Simulation summary

formula; space group; functional; hole effective mass (harmonic mean over directions) [m_e]
MgAs2; I4_122, tetragonal; mBEEF; 0.384